Formula & Space group & System & Theory & Remark & ΔE_sub [eV] \\
\hline
willemite-II silicon nitride & - & Bi_Si center, 1/12 substitution & PBE+D3(BJ) & doubtful: it includes the strain energy of another functional's geometry & 6.8 \\
rock-salt yttrium antimonide & Fm-3m & As_Sb center, 1/16 substitution & MACE-MPA-0 (machine-learned potential) & - & -0.6 \\
Hf₂TiNb₃N₆ & P3m1 & S_N center (site 1 of 6), 1/24 substitution & r2SCAN meta-GGA & - & 3.2 \\
ordered AlP₀.₂₅As₀.₅Sb₀.₂₅ & P-42m & Ge_P center, 1/4 substitution & r2SCAN meta-GGA & doubtful & 2.1 \\